First-principles data

r2SCAN+rVV10 gives GeSb₂SeTe₃ in R3m, no. 160 a hole effective mass mh* harmonically averaged over directions of 0.089 m_e.
vdW-DF predicts that VMoS₄ in P-1, no. 2 has a volume per atom of 19.5 A^3/atom.
DFT-PBE predicts that rocksalt hafnium(III) nitride (001) (9.1 Å film) has a γ_surf of 1.53 J/m².
DFT-PBEsol gives MnCoBiSb₃ in Pm, no. 6 a magnetic moment per atom of 0.37 μB/atom.
HSE06@PBE gives CsTlClI (110) in P4mm, no. 99 (10.2 Å film) a calculated band gap of 3.41 eV.
PBE0@PBE predicts that the (110) surface plane of SiSe₂ (silicon(IV) selenide) in I-42d, no. 122 (6.0 Å film) has a valence band maximum below the vacuum level of 7.19 eV.
SevenNet-0 (machine-learned potential) predicts that ZrSnSiGeO₈ in Pmmm, no. 47 has a formation enthalpy of -2.16 eV per atom.
DFT-PBEsol predicts that Fe₃Sn in Fm-3m, no. 225 has a density of electronic states g(E) within roughly 0.4 eV on either side of the Fermi level of 0.886 states/eV per atom, a spin polarisation near the Fermi level of -36.84 % and a largest single-site spin moment (m_max) of 2.555 μB. In the lab, Fe3Sn (D0_19, P63/mmc) shows an ordered moment of 2.27 μB (for Fe, 77 K).